## Bi6 Mg8 Pb1 in R-3, #148
r2SCAN+rVV10 results
mean Bader charge on magnesium atoms: 1.52 e
mean Bader charge on lead atoms: 0.49 e
mean Bader charge on bismuth atoms: -2.10 e